Computed values

| compound | space group | system | measured | method | result |
|---|---|---|---|---|---|
| AgVF5 | Pnma | - | - | DFT (r2SCAN) | largest local spin magnetic moment μ_spin 0.970 Bohr magnetons |
| CrN | I4/mmm | -1% uniaxial strain along [001] | unstrained CrN (NaCl type): ordered moment 2.4 μB (for Cr, low temperature, neutron diffraction) | DFT (PBEsol) | largest local spin magnetic moment μ_spin 2.106 Bohr magnetons; energy difference ΔE with respect to the unstrained lattice 1.754 meV atom⁻¹; uniaxial stress (+ tensile, − compressive) -6.447 GPa |